TlGa3I8 (space group C2/m) | r2SCAN+rVV10 | formation energy: -0.5 eV/atom